Calculated properties

Q: What does GGA-PBEsol give for orthorhombic SbVO₄ in Cmmm (cell parameters taken from SbNbO₄)?
A: The nearest-neighbor distance averaged over all atoms is 2.060 angstrom and the average of the 6 shortest interatomic distances from the V site is 2.046 angstrom.